Computed values

- hcp Ru asymmetric 70° GB (10 -6 -4 1)/(8 -6 -2 -9) with interstitial S, site no. 2 of 76 in order of increasing energy from a machine-learning potential, 0.99 solutes per nm²: r2SCAN (remark: not checked against measurements; the solute changed the boundary's structure) ΔE_seg (reference: solute at its most stable site in bulk Ru, negative = favourable) -2.77 eV
- OH-covered amorphous SiO2 (4.1 nm⁻²), etch step (*O)3Si(OH) + HCl(g) → (*O)3SiCl + H2O(g) (HCl replacing OH), initial d(Si–O) = 1.59, 1.61, 1.64, 1.65 Å at one Si site, 1.45 nm² supercell: ωB97M-V//r2SCAN+rVV10 (remark: not checked against measurements; one patch of a glass that a learned potential made; one site of one small amorphous model; the surface is metastable, as it has a lower form) E_ads of the reactant prior to reaction (more negative = stronger binding) -0.41 eV, reaction energy from the separated reactants to the separated products 0.45 eV, ΔE (separated reactants → separated products, best site) 0.41 eV, reaction energy with products still adsorbed, relative to the separated reactants 0.24 eV, energy of the desorbed gaseous product relative to its adsorbed state 0.21 eV